DFT results

MoSeTe in P-6m2, substitutional As on the Se site, substituted fraction x = 1/8 by rVV10 (remark: doubtful: it includes the strain energy of another functional's geometry) => ΔE_sub 1.16 eV
WGeSi in I4mm, As substituting for Ge, 1 in 9 by PET-MAD-S 1.6 (machine-learned potential) => ΔE_sub 0.28 eV
intermetallic Li3Al2 in R-3m, substitutional Fe on the Al site, biaxial ε∥ = +1% in (0001) ({111} in cubic indices), 1/14 substitution by SevenNet-0 (machine-learned potential) => ΔE_sub 1.09 eV
tantalum niobium oxide TaNbO5 in Pm, substitutional N on the O site (next to 2 Ta), substituted fraction x = 1/20 by DFT (PBE) (remark: doubtful: it includes the strain energy of another functional's geometry) => ΔE_sub 5.28 eV
GeSiS4 in I-4, substitutional B on the Ge site, substituted fraction x = 1/5 by MACE-MPA-0 (machine-learned potential) => ΔE_sub 0.63 eV
3C-SiC, substitutional B on the C site, substituted fraction x = 1/27 by PET-OMat-S (machine-learned potential) => ΔE_sub 2.08 eV
strontium hafnium ruthenium oxide Sr2HfRuO6 in I4/m, substitutional K on the Sr site, substituted fraction x = 1/6 by SevenNet-0 (machine-learned potential) => ΔE_sub 2.58 eV
indium scandium aluminum nitride In3ScAl2N6 in P31m, substitutional Sn on the In site, substituted fraction x = 1/9 by AM05 (remark: doubtful: it includes the strain energy of another functional's geometry) => ΔE_sub 0.76 eV